Calculated properties

Ba3K5O3 (P4/nmm, No. 129)
functional: r²SCAN
computed band gap: 0.00 eV

Y2Bi12O26Te6S (Fmm2, No. 42)
functional: r²SCAN+rVV10
bulk modulus: 55 GPa